DFT results

a-InGaZnO4 (cooling rate 270 K/ps), O atom (bonded to 1 In, 1 Ga and 1 Zn at 1.86 to 2.08 Å), no defects, quench #5 by r²SCAN with semicore states (remark: such values missed their lab check; a learned potential made the glass) -> ¹⁷O QCC (C_Q) 2.92 MHz
amorphous Ga-Zn oxide (Ga:Zn = 1:5), O atom (bonded to 4 Zn; 2.76 Å from the defect) at interstitial H (charge -1; as H on metal; nearest metals Zn at 1.6 Å, Zn at 1.7 Å, Zn at 2.2 Å, Zn at 2.8 Å and Zn at 3.2 Å) by LAK on r²SCAN geometries (remark: such values missed their lab check; a learned potential made the glass; usually not the lowest form at this charge; includes a lasting rearrangement of the glass) -> ¹⁷O QCC (C_Q) 2.86 MHz
amorphous In-Zn oxide (In:Zn = 1:2), O atom (neighbours In at 2.06 Å (which has 3 O), In at 2.19 Å (6 O), In at 2.20 Å (6 O); 1.71 Å from the defect) at an O vacancy holding two H (charge 0; as two H on metals; the missing O was bonded to 4 In; nearest metals In at 2.3 Å, In at 2.6 Å, In at 2.6 Å, In at 2.8 Å and Zn at 3.0 Å) by r²SCAN (remark: such values missed their lab check; a learned potential made the glass) -> ¹⁷O QCC (C_Q) 4.46 MHz, electric field gradient asymmetry parameter 0.69
amorphous multicomponent oxide with In, Ga and Zn cations in a mole ratio of 4:1:1, O atom (bonded to 3 In and 1 Zn at 2.00 to 2.29 Å), no defects, quench #1 by r²SCAN (remark: such values missed their lab check; a learned potential made the glass) -> ¹⁷O QCC (C_Q) -2.12 MHz, electric field gradient asymmetry parameter 0.84